According to r²SCAN, a (10-10) slab of magnesium zirconium arsenide (MgZrAs<sub>2</sub>) in P6<sub>3</sub>mc, #186 has a work function φ of 4.86 eV.